Computed values

Task: estimate the r²SCAN result for interstitial O near the interface of amorphous SiO2 on amorphous InGaZnO4 (model 2) (6.3 Å into the amorphous InGaZnO4 from interface 2, bonded to 1 Ga + 1 In + 1 Zn at charge +2, bonded to 1 Ga + 1 In + 1 Zn at charge -2) (remark: one site in one model; shallow levels aren't counted; the defect moves or rebonds away from this site; its depth differs with its charge).
Answer: q(E_F = E_VBM), a-InGaZnO4 1 e and equilibrium charge state at E_F = E_C in a-InGaZnO4 -2 e